First-principles data

the gas-phase dissociative electron attachment e⁻ + Ir(C5Me5)(C2H4) → Ir(C5Me5)⁻ + C2H4; B2GP-PLYP-D3(BJ)//ωB97X-D3(BJ) (remark: not checked against measurements); Eth (thermochemical, 0 K): 2.34 eV
L12 Al3Sc(111) / 3 atomic planes of N-terminated rock-salt TiN(111) / L12 Al3Sc(111) junction, bottom to top, 1:4:1 surface-cell matching, strain up to 2.3%, close-packed rows parallel, leads aligned; PBEsol (remark: the same calculation in r2SCAN missed its lab check; an idealized interface); work of adhesion at the upper TiN/Al₃Sc interface: 4.44 J/m²
β-Ga₂O₃ [No. 12], Cr substitutional on Ga, charge +1, spin 1, on the Ga site with 6 O at a mean 2.00 Å, about Cs symmetry, nucleus: O with 2 Ga at 1.86 to 2.01 Å and 1 Cr at 1.88 Å, 1.88 Å from the atom with the most spin, mean of 2 alike; r2SCAN on HSE06 geometries; eQV_zz/h at the ¹⁷O nucleus: 3.78 MHz; Voronoi spin population of the atom: 0.006 electrons
bare W(110), reaction C4H10N* → C4H8 + NH2* at a full inhibitor layer of butylamine (bound by BuNH2 → C4H10N* + ½ H2; 6.1 per nm²), 1.48 nm² cell; transition-state theory on rev-vdW-DF2//r2SCAN+rVV10 (remark: r2SCAN+rVV10 missed its lab check on layers' densities and losses; the loss may only thin the layer; with estimated vibrations); log₁₀ of the net reaction rate per surface site (s⁻¹) at 150 °C, side reactions ignored: -7.3; log₁₀ of the net reaction rate per surface site (s⁻¹) at 250 °C, side reactions ignored: -3.4; log₁₀ of the net reaction rate per surface site (s⁻¹) at 350 °C, side reactions ignored: -0.8; log₁₀ of the net reaction rate per surface site (s⁻¹) at 450 °C, side reactions ignored: 1.1
CH₂NCHC(CH₂)O(a) → CH₂C(O)CHNCH(a) + H(a) on the Cu(111) facet; harmonic transition-state theory on rev-vdW-DF2 (remark: this method missed its lab check on barriers); base-10 logarithm of the forward reaction rate constant in s⁻¹ at 200 °C: 0.8; base-10 logarithm of the forward reaction rate constant in s⁻¹ at 300 °C: 3.1; base-10 logarithm of the forward reaction rate constant in s⁻¹ at 400 °C: 4.6; log10 of the reverse rate constant in s⁻¹ at 300 °C, per site at unit coverages: 8.2
m-HfO₂, W substitutional on Hf, total magnetization (μB): 1 for q = +1, 2 for q = 0; DD-r2SCAN (remark: the host also self-traps holes; such values missed their lab check); vertical emission energy for radiative hole capture at charge state 0: 2.77 eV; vertical hole photoionization energy of the defect in charge state +1: 4.82 eV
methylated amorphous SiO2 (a model of SiOCH), with 2.8 Si-CH3 and 1.4 OH per nm², dicarbonyl(cyclopentadienyl)(ethyl)ruthenium adsorbed on a full inhibitor layer of bis(dimethylamino)dimethylsilane (bound by SiMe2(NMe2)2 + H* → SiC4H12N* + C2H7N; 0.7 per nm²), 1.45 nm² cell, gas at 10 Pa; transition-state theory on r2SCAN+rVV10 (remark: not checked against measurements; one patch of a glass that a learned potential made; the slab may have a lower form; with estimated vibrations); log10 θ_mol,eq (fractional, non-reactive) at 250 °C: -8.5
low-density amorphous structure of InGaZnO₄ at 4.75 grams per cubic centimetre, O atom (bonded to 1 In, 1 Ga and 1 Zn; 3.44 Å from the defect) at interstitial H (charge +1; as a hydroxyl; nearest metals Ga at 2.4 Å, In at 2.7 Å, Zn at 2.9 Å, In at 2.9 Å and Zn at 3.2 Å); r2SCAN (remark: such values missed their lab check; a learned potential made the glass); nuclear quadrupole coupling constant C_Q of ¹⁷O: 5.63 MHz; ηQ: 0.54
Sc at the Σ11 STGB (boundary plane (113), tilt axis [1-10]) in fcc Ir, substitutional solute on the Ir site, 2.72 atoms nm⁻²; PBEsol with spin–orbit coupling + Landauer transport (remark: the same calculation in r2SCAN missed its lab check on pure metals' clean boundaries; may not be converged); solute contribution to the specific grain boundary resistance: 0.252 fΩ m²; RA product: 0.580 fΩ m²; mean electron reflection probability: 52.9 %; specific Landauer conductance (per unit area): 0.9129 ×10¹⁵ S/m²
substitutional defect Fe_W in an unsupported 2H-WS₂ sheet one monolayer thick; HSE06 (remark: such values missed their lab check); transition level ε(0/−) measured from the VBM: 1.45 eV; transition level ε(0/−) measured down from the CBM: 0.91 eV; Fermi-level position of the 0/-1 charge-state transition, with the vacuum level as zero: -4.66 eV; transition level ε(−/2−) measured from the VBM: 2.47 eV; transition level ε(−/2−) measured down from the CBM: -0.11 eV; Fermi-level position of the -1/-2 charge-state transition, with the vacuum level as zero: -3.64 eV
F–Si bond scission of SiF* to F* + Si* over the Si termination of tetragonal MoSi₂(112); RPBE//rev-vdW-DF2 (remark: the surface itself rearranges); reaction barrier measured from the adsorbed reactant: 0.70 eV
MgO (halite structure), (111) epilayer with +2% biaxial strain, sp. gr. R-3m; HSE06 on r2SCAN+rVV10 geometries (remark: not checked against measurements); calculated E_gap: 6.18 eV
a-Ta₂O₅ (4.7 OH/nm²) after the reaction O-H* + Ru(EtCp)2 → O-Ru(EtCp)* + EtCpH, H2 adsorbed, A = 1.27 nm² per cell; r2SCAN+rVV10 (remark: one patch of a glass that a learned potential made; the adsorbed molecule has a nearly broken bond; the slab has a lower form); shift in the slab cell's dipole moment caused by adsorption (positive end towards vacuum counted as positive): 0.03 e Å; zero-point energy correction to the adsorption energy: 0.15 eV; entropy change upon adsorption within the harmonic approximation, T = 250 °C, p = 1 bar: -126 J/(mol K)
cubic In₂O₃, pair made of a C substitutional on O and a Mo substitutional on In, charge +3, C1 symmetry, local vibrational mode: the highest of 2, an asymmetric O-C-Mo stretch; HSE06 at r2SCAN's lattice (remark: its lab check passed, but had no case like this); harm. freq.: 1396 cm⁻¹
CH₃F(ads) on Mo(321); rev-vdW-DF2; d_min(F–Mo), adsorbate F to surface Mo: 2.36 Å; maximum C–H bond distance in the adsorbate: 1.10 Å; C-F bond length of the adsorbed species: 1.44 Å
bare Cu(111) as against amorphous SiO₂ with 4.1 × 10¹⁴ OH/cm², initial uptake of dichlorobis(cyclopentadienyl)hafnium after the inhibitor (dimethylamino)trimethylsilane (100 Pa; a full layer wherever it stays), precursor pressure of 10 Pa; transition-state theory on optB88-vdW//r2SCAN+rVV10 (no better than guessing on published processes) (remark: r2SCAN+rVV10 missed its lab check on sticking probabilities; first steps on ideal surfaces, not a film's selectivity; one patch of a glass that a learned potential made; the limits are for a further step that takes 1 s or no time; the reference surface relaxed to a lower form; the slab has a lower form; this approach missed its lab check on selectivity; uptake on Cu(111) may be too high; uptake on SiO2 may be too high); lower limit of log10 r_uptake(Cu(111)) − log10 r_uptake(SiO₂) at 150 °C: 20.4; lower limit of log10 r_uptake(Cu(111)) − log10 r_uptake(SiO₂) at 250 °C: 14.7; maximum log10 ratio of uptake rates, Cu(111) over SiO₂, at 150 °C (upper bound): 27.7; maximum log10 ratio of uptake rates, Cu(111) over SiO₂, at 250 °C (upper bound): 22.8
an isolated pair of neutral Co and La atoms, lowest electronic state found, positive if the La end is positive; scalar-relativistic r2SCAN; dipole moment at a separation of 0.7 Å: 2.72 D; dipole moment at a separation of 0.8 Å: 0.41 D; dipole moment at a separation of 0.9 Å: 1.31 D; dipole moment at a separation of 1 Å: 2.82 D; dipole moment at a separation of 1.1 Å: 3.78 D; dipole moment at a separation of 1.2 Å: 4.13 D
EtCpH adsorbed on Ni/Si-terminated NiSi(010) (axes b < a < c), EtCpH: 1-ethylcyclopentadiene; detailed balance with unit sticking on rev-vdW-DF2 (remark: this method missed its lab check on binding energies); log10 of the desorption rate constant in s⁻¹ at 200 °C: -6.0; log10 of the desorption rate constant in s⁻¹ at 300 °C: -1.6; log10 of the desorption rate constant in s⁻¹ at 400 °C: 1.4
ordered Hf₀.₅Zr₀.₅O₂ [No. 7], Al interstitial migration, an ordered alloy, path: the lowest for long-range travel along one line, charge +3; HSE06 (remark: a rival form or path lies close; not checked against measurements); migration volume ΔVm = ∂Em/∂P: -2.7 Å^3; rate of change of the diffusion barrier with equibiaxial tensile strain in the (001) plane: 117 meV/%; strain derivative of the migration barrier for uniaxial stress along [100] (tensile strain positive): 54 meV/%
a-InGaZnO (In:Ga:Zn = 1:3:2), H atom (neighbours Ga at 1.63 Å (which has 3 O), In at 2.25 Å (4 O); nearest O at 2.75 and 2.75 Å) at an O vacancy holding one H (charge 0; as H on metal; the missing O was bonded to 2 In and 1 Ga; nearest metals In at 1.7 Å, In at 2.0 Å, Ga at 2.2 Å, Zn at 3.4 Å and Zn at 3.5 Å); LAK on r2SCAN geometries (remark: a learned potential made the glass; this form is never the stable one in HSE06); s-projected atomic spin population (PAW sphere): 0.036 electrons
fragmentation of surface-bound Mo(NH)I₂ into surface-bound MoI₂ and NH on the (001) face of beta-Mo₂N terminated by molybdenum and nitrogen; r2SCAN+rVV10//rev-vdW-DF2 (remark: the same calculation in rev-vdW-DF2 missed its lab check; the program warned about an electronic state); reaction barrier measured from the adsorbed reactant: 0.82 eV
electron-induced breakup of a free VH₄ molecule into structurally rearranged VH₃⁺, a neutral hydrogen atom and 2 outgoing electrons; B2GP-PLYP-D3(BJ)//ωB97X-D3(BJ) (remark: not checked against measurements); Eth (thermochemical, 0 K): 8.33 eV
2nd TS for Hf-O cleavage with HF₂⁻(aq) as the etching species and the Hf(OH)₃-OHf(OH)₃ cluster standing in for HfO₂, 1 further explicit water, etchant at 1 mol/L, a path on which the metal first binds the new group; at this point: Hf-F forms; ωB97M-V/SMD//B3LYP-D4; Hf-O WBO (bond to leaving group): 0.83; IAO atomic charge at the Hf centre: 1.79 e; IAO atomic charge on the departing O atom: -0.88 e; bond order (Wiberg) of the nascent Hf–F bond: 0.07
zinc-blende Si₀.₅Ge₀.₅ [No. 216], Si self-interstitial, an ordered alloy, charge 0, C1 symmetry, local vibrational mode: the 3rd highest of 4, in a phonon gap; r2SCAN (remark: its lab check passed, but had no case like this); harm. freq.: 310 cm⁻¹; harmonic vibrational frequency (64-site supercell, single k-point): 310 cm⁻¹; ω_harm (defect ²⁸Si → ³⁰Si): 308 cm⁻¹; harmonic wavenumber (³⁰Si in place of ²⁸Si at a Si 2.50 Å from the defect's Si): 307 cm-1